TiPtCuGa in F-43m / r2SCAN meta-GGA / mean Bader atomic volume of titanium 9.5 Å^3 / mean Bader atomic volume of platinum 21.7 Å^3 / mean Bader atomic volume of copper 13.0 Å^3 / mean Bader atomic volume of gallium 12.9 Å^3
AlVO4 in P2/c / r2SCAN meta-GGA / number of electrons in occupied 3p states per Al atom 0.6 / centroid of the occupied Al 3p PDOS (E_VBM = 0) -4.50 eV / number of electrons in occupied 3d states per V atom 2.8 / centroid of the occupied V 3d PDOS (E_VBM = 0) -3.92 eV / number of electrons in occupied 2p states per O atom 4.9 / centroid of the occupied O 2p PDOS (E_VBM = 0) -3.01 eV